With ωB97X-D3(BJ), we obtain for gaseous HO2⁻ (singlet, anion of: hydroperoxyl radical) a total Hirshfeld charge of the OH moiety of -0.30 e and a Hirshfeld net atomic charge of the O with no bonded H neighbors of -0.70 e.
With DFT-r2SCAN, we obtain for Ce-substituted Pca2₁ Hf₀.₅Zr₀.₅O₂, 9.38% of cation sites (0 GPa, Zr₁₅Hf₁₄Ce₃O₆₄ quasirandom supercell, single configuration) an a-axis length of 5.295 Å, a lattice constant b of 5.092 Å and a lattice parameter c of 5.123 Å.
With r2SCAN with spin–orbit coupling, we obtain for LiSrGe2 (space group Pnma) (r2SCAN structure, axes b < a < c) a ρλ along the a axis at constant λ of 25.1 ×10⁻¹⁶ Ω m², a ρλ along the b axis at constant λ of 22.0 ×10⁻¹⁶ Ω m², a ρλ along the c axis at constant λ of 116 ×10⁻¹⁶ Ω m² and a ρλ product (constant mean free path, from the direction-averaged conductivity) of 31.9 ×10⁻¹⁶ Ω m².
With G0W0@r2SCAN + r2SCAN relaxation energies, we obtain for a Ru-for-Nb substitution (RuNb) in B-niobia (remark: less sure for a partly filled d or f shell; the host's gap is unsure; not converged with the cell's size; not checked against measurements) a (−2/−3) thermodynamic transition level above the valence band edge of 3.58 eV.
With TASK on r2SCAN geometries, we obtain for heavily As-doped Si₃Ge (P-4m2) with 1.56% substitution on the Ge sublattice (1.9×10²⁰ cm⁻³) (chemically ordered alloy, periodic neutral impurities, r2SCAN lattice of the undoped host, spin-orbit coupling neglected) (remark: not checked against measurements) a carrier group velocity at the Fermi surface divided by that of the pristine host band, corrected for the array's zone folding of 1, a Fermi-surface spectral weight of the unfolded band of 89 %, a site-projected band weight on As (Fermi surface) of 2.7 % and a band weight on replaced host atom (undoped, at FS) of 0.6 %.
With PBEsol on r2SCAN+rVV10 geometries, we obtain for SrTiO₃ perovskite (1 Y replacing Ti, 1 H interstitial, 4-f.u. cell) (lowest-energy configuration found, zero stress, space group P1, pseudocubic axes with a ≤ b ≤ c) (remark: not checked against measurements) an a-axis Born effective charge averaged over the Sr atoms of 2.43 e, an average Z*bb(Sr) of 2.54 e, an average Born effective charge of Sr along the c axis of 2.59 e, an a-axis Born effective charge averaged over the Ti atoms of 6.54 e, an average Z*bb(Ti) of 5.75 e and an average Born effective charge of Ti along the c axis of 5.23 e.
With r2SCAN+rVV10, we obtain for Mg-doped rocksalt ZnO with 33.3% of the cation sites substituted (0 GPa, Zn₃₂Mg₁₆O₄₈ quasirandom supercell, single configuration) (remark: this method missed its lab check) an energy difference from the wurtzite phase, E − E_wurtzite of 15.5 meV per formula unit.
Calculations on the reaction AlH(CH₃)₂Cl* → AlH(CH₃)Cl* + CH₃* on Al-terminated γ-TiAl(110) with rev-vdW-DF2 (remark: this method missed its lab check; a bond is so stretched that an adsorbate may be little more than its pieces; a lower path, on which other bonds change too, may exist; further bonds break past the saddle) yield a forward barrier Ea,fwd, referenced to the adsorbed reactant of 0.30 eV.
With PBEsol on r2SCAN geometries, we obtain for dissolved Co in dimolybdenum nitride (Mo₂N) (space group I4₁/amd) (chemical potentials bounded by the elemental phases or spontaneous vacancy formation, competing compounds not considered) (remark: the same calculation in r2SCAN missed its lab check; the host's order may not be its lowest; the perfect host can distort, which makes this less sure; may not be converged with the cell's size; this route is in doubt) a Q (V_Mo mechanism, equilibrium, Mo-rich, from the most stable site) of 2.87 eV and an activation energy for Mo-vacancy-mediated diffusion at equilibrium under N-rich conditions, referenced to the most stable site of 2.57 eV.
With HSE06 on r2SCAN geometries, we obtain for an O atom (bonded to 2 In and 1 Ga at 1.80 to 2.10 Å) in amorphous indium gallium oxide with an atomic In:Ga ratio of 3:1 (quenched, defect-free, sample ID 2) (remark: such values missed their lab check; a learned potential made the glass) a ¹⁷O quadrupole coupling constant (C_Q) of 5.28 MHz.
With rev-vdW-DF2 on r2SCAN+rVV10 geometries, we obtain for the reaction Si-O + H2O → Si-OH + H-O of one molecule with one Si-O bond in SiOₓ (amorphous, x = 1.5, cell formula Si₄₄O₆₆) (scission of a representative 1.6 Å bond, with 4 O around the attacked silicon and 2 Si subtending 156° at the leaving oxygen) (remark: not checked against measurements; the glass is a bond-switching model) an energy of the unreacted molecule adjacent to the bond vs. the isolated molecule and guest-free glass of 0.09 eV.
With rev-vdW-DF2, we obtain for an ordered monolayer of the thiol C11H22S (R-SH → RS* + ½ H2, R = undec-10-enyl) on bare Cu(111) (3.64 molecules per nm², 1 per cell) (remark: this kind of calculation missed its lab check; without the metal adatoms that real thiolates bind) a monolayer thickness (top atom of the uncoated surface to top atom of the molecules, excluding H) of 10.7 Å.